First-principles data

Rh1 Si1 (Pnma), H_i, energetically preferred site, H with 3 Rh and 3 Si neighbors, referenced to H2 gas; DFT-r2SCAN (remark: not checked against measurements); solution energy without ZPE correction: 0.68 eV; E_sol (with ZPE): 0.71 eV
PtCd (P4/mmm), r2SCAN structure; DFT-HSE06; vF (Fermi-surface average): 14.2 ×10⁵ m/s
the Al vacancy on Al-terminated D022 Al3Ti(101), ideal cut, lowest-energy termination; RPBE (remark: not checked against measurements; uses lower magnetic states in which it wasn't relaxed); E_f,eff (300 °C, stoichiometric bulk reference): 0.27 eV
amorphous SiO2 with 4.1 OH per nm², reaction O-H* + Hf(MeCp)2Me(OMe) → O-Hf(MeCp)2(OMe)* + CH4 (Hf(MeCp)2Me(OMe) = methoxo(methyl)bis(methylcyclopentadienyl)hafnium) at a full inhibitor layer of bis(dimethylamino)dimethylsilane (bound by SiMe2(NMe2)2 + H* → SiC4H12N* + C2H7N; 2.1 per nm²), 1.45 nm² cell, gas at 10 Pa; transition-state theory on rev-vdW-DF2//r²SCAN+rVV10 (remark: not checked against measurements; one patch of a glass that a learned potential made; the slab has a lower form; with estimated vibrations); log10 of the site-normalized net reaction rate in s⁻¹ at 150 °C, with competing channels neglected: -10.5; log10 of the site-normalized net reaction rate in s⁻¹ at 250 °C, with competing channels neglected: -8.9; log10 of the site-normalized net reaction rate in s⁻¹ at 350 °C, with competing channels neglected: -7.8
amorphous Ga2O3, O atom (bonded to 3 Ga; 1.58 Å from the defect) at interstitial H (charge -1; as a hydroxyl; nearest metals Ga at 2.6 Å, Ga at 2.6 Å, Ga at 2.8 Å, Ga at 2.8 Å and Ga at 2.9 Å); HSE06 on r²SCAN geometries (remark: such values missed their lab check; a learned potential made the glass; metals trap two of the electrons, and in HSE06 such forms are almost never as stable as charge +1); ¹⁷O quadrupolar coupling constant C_Q: 3.52 MHz
a Si vacancy near the interface of pseudomorphic Si0.5Ge0.5 on Si(001), 4.9 Å into the Si0.5Ge0.5 from interface 1, at a site bonded to 2 Ge + 2 Si, Fermi level at the VBM of Si0.5Ge0.5, against Si; DFT-HSE06 (remark: one site in one model; not checked against measurements); E_f (q = 0): 3.01 eV; E_f (q = -1): 3.37 eV; E_f (q = -2): 3.97 eV
I atom transfer from adsorbed SiF2I2 to the Si-terminated C54-TiSi2(111) surface, leaving SiF2I*; rev-vdW-DF2 (remark: this method missed its lab check); activation energy from the adsorbed reactant: 0.16 eV; saddle-point energy with respect to the gaseous reactant: -0.30 eV
ZrO2 with the monoclinic P21/c structure and 6.25% cationic substitution by Si, Zr30Si2O64 SQS supercell, one configuration, matched to the polar phase's (111) plane at +3% biaxial strain, own lowest-energy orientation; HSE06 on r²SCAN+rVV10 geometries (remark: not checked against measurements); computed band-gap energy (counting any defect levels): 5.2 eV